DFT results

[transition-state theory on r2SCAN+rVV10] amorphous HfO2 with 6.7 OH/nm², H2O adsorbed on a full inhibitor layer of CF3COOH (bound by CF3COOH + OH* → C2O2F3* + H2O; 4.2 per nm²), surface cell area 1.19 nm² (remark: this method missed its lab check on layers' densities and losses; one patch of a glass that a learned potential made): activation energy of non-dissociative desorption at 250 °C (Arrhenius) = 1.16 eV, log10 of the prefactor of molecular desorption in s⁻¹ at 250 °C = 16.6, lg(k_des/s⁻¹), molecular desorption, T = 150 °C = 2.8, lg(k_des/s⁻¹), molecular desorption, T = 250 °C = 5.4, lg(k_des/s⁻¹), molecular desorption, T = 350 °C = 7.2, lg(k_des/s⁻¹), molecular desorption, T = 450 °C = 8.5
[transition-state theory on r2SCAN+rVV10] methylated amorphous SiO2 (a model of SiOCH), with 2.8 Si-CH3 and 1.4 OH per nm², bis(hexafluoroacetylacetonato)copper adsorbed on a full inhibitor layer of (dimethylamino)trimethylsilane (bound by SiMe3(NMe2) + H* → SiC3H9* + C2H7N; 0.7 per nm²), 1.45 nm² cell (remark: not checked against measurements; crowded by its periodic images; one patch of a glass that a learned potential made; the slab may have a lower form; with estimated vibrations): activation energy of non-dissociative desorption at 250 °C (Arrhenius) = 0.91 eV, log10 of the prefactor of molecular desorption in s⁻¹ at 250 °C = 18.5, lg(k_des/s⁻¹), molecular desorption, T = 150 °C = 7.6, lg(k_des/s⁻¹), molecular desorption, T = 250 °C = 9.7, lg(k_des/s⁻¹), molecular desorption, T = 350 °C = 11.1
[transition-state theory on rev-vdW-DF2//r2SCAN+rVV10] clean TiN(100), Mo(CO)6 adsorbed on a full inhibitor layer of 1,3-dimethylimidazol-2-ylidene (bound by IMe → C5H7N2* + ½ H2; 3.4 per nm²), surface cell area 1.78 nm² (remark: not checked against measurements; its electronic state is in doubt; the adsorbed precursor is ionized, so this holds only at about one per cell; with estimated vibrations): activation energy of non-dissociative desorption at 250 °C (Arrhenius) = 0.61 eV, lg(k_des/s⁻¹), molecular desorption, T = 150 °C = 9.2, lg(k_des/s⁻¹), molecular desorption, T = 250 °C = 10.6, lg(k_des/s⁻¹), molecular desorption, T = 350 °C = 11.5
[transition-state theory on optB88-vdW//r2SCAN+rVV10] bare (0001) face of ruthenium, Si(NCO)4 adsorbed on a full inhibitor layer of (dimethylamino)trimethylsilane (bound by SiMe3(NMe2) → SiC5H14N* + ½ H2; 1.9 per nm²), less one molecule per cell,, surface cell area 1.57 nm² (remark: not checked against measurements; with estimated vibrations): activation energy of non-dissociative desorption at 250 °C (Arrhenius) = 3.43 eV, lg(k_des/s⁻¹), molecular desorption, T = 150 °C = -18.0, lg(k_des/s⁻¹), molecular desorption, T = 250 °C = -10.1, lg(k_des/s⁻¹), molecular desorption, T = 350 °C = -4.8
[transition-state theory on optB88-vdW//r2SCAN+rVV10] bare Mo(110), MoF6 adsorbed on a full inhibitor layer of butylphosphonic acid (bound by BuPO3H2 → PC4H10O3* + ½ H2; 5.9 per nm²), less one molecule per cell,, 1.54 nm² cell (remark: not checked against measurements; each molecule is taken to wait as the bound ion; the adsorbed precursor is ionized, so this holds only at about one per cell; the reference layer relaxed to a lower form; with estimated vibrations): activation energy of non-dissociative desorption at 400 °C (Arrhenius) = 1.85 eV, lg(k_des/s⁻¹), molecular desorption, T = 250 °C = -2.5, lg(k_des/s⁻¹), molecular desorption, T = 400 °C = 1.5, lg(k_des/s⁻¹), molecular desorption, T = 550 °C = 4.0
[transition-state theory on r2SCAN+rVV10] bare Cu(111), (cyclopentadienyl)tris(dimethylamido)hafnium adsorbed on a full inhibitor layer of isopropanol (bound by iPrOH → C3H7O* + ½ H2; 3.4 per nm²), less one molecule per cell,, 1.48 nm² cell (remark: not checked against measurements; with estimated vibrations): activation energy of non-dissociative desorption at 250 °C (Arrhenius) = 0.99 eV, log10 of the prefactor of molecular desorption in s⁻¹ at 250 °C = 19.1, lg(k_des/s⁻¹), molecular desorption, T = 150 °C = 7.3, lg(k_des/s⁻¹), molecular desorption, T = 250 °C = 9.6, lg(k_des/s⁻¹), molecular desorption, T = 350 °C = 11.1
[transition-state theory on r2SCAN+rVV10] W(110), with half a layer of O in threefold hollows (2×1), MoOCl4 adsorbed, 1.13 nm² cell (remark: not checked against measurements; a structure isn't fully relaxed; includes a rearrangement of the surface): activation energy of non-dissociative desorption at 250 °C (Arrhenius) = 2.85 eV, log10 of the prefactor of molecular desorption in s⁻¹ at 250 °C = 18.6, lg(k_des/s⁻¹), molecular desorption, T = 150 °C = -15.4, lg(k_des/s⁻¹), molecular desorption, T = 250 °C = -8.9, lg(k_des/s⁻¹), molecular desorption, T = 350 °C = -4.5, lg(k_des/s⁻¹), molecular desorption, T = 450 °C = -1.3
[transition-state theory on optB88-vdW//r2SCAN+rVV10] amorphous Al2O3 with 7.2 OH/nm², trimethylindium adsorbed on a full inhibitor layer of aniline (bound by aniline + OH* → C6H6N* + H2O; 4.5 per nm²), less one molecule per cell,, surface cell area 1.11 nm² (remark: not checked against measurements; one patch of a glass that a learned potential made; the slab has a lower form; with estimated vibrations): activation energy of non-dissociative desorption at 250 °C (Arrhenius) = 1.18 eV, lg(k_des/s⁻¹), molecular desorption, T = 150 °C = 6.4, lg(k_des/s⁻¹), molecular desorption, T = 250 °C = 9.1, lg(k_des/s⁻¹), molecular desorption, T = 350 °C = 10.9